| Compound | Space group | Method | Energy of mixing from Ga4PBi2Sb and Al4PBi2Sb in the I-42m structure [meV/atom] |
|---|---|---|---|
| monoclinic AlGa3PBi2Sb | Cm, no. 8 | PBEsol | 3.179 |
| Al3GaPBi2Sb | Cm | PBEsol | 3.098 |